rhombohedral La₆MoO₁₂ (#148) by HSE -> electronic permittivity 4.25, refractive index 2.06, birefringence 0.063, reflectance below the gap 0.120, electronic polarisability 37.7 Å³ per formula unit